DFT results

Crystal, Symmetry, Method, Remark, Debye temperature derived from elastic moduli [K]
MnCo4Te6, R-3, PET-OMat-S (machine-learned potential), not the ground state, 257.6
barium bismuth niobium oxide (Ba2BiNbO6), C2/m, GGA-PBEsol, -, 330.5
scandium titanium germanide (ScTiGe4), Amm2, GGA-PBEsol, -, 441.7
LaZn2GeC, Cmcm, PET-OMAD-S (machine-learned potential), -, 307.9